ordered Ba0.5Sr0.25Ca0.25TiO3 [I4/mmm] | PBE (remark: doubtful: it includes the strain energy of another functional's geometry) | energy of mixing from BaSrTi2O6 and BaCaTi2O6 in the P4/mmm structure: 0.992 meV/atom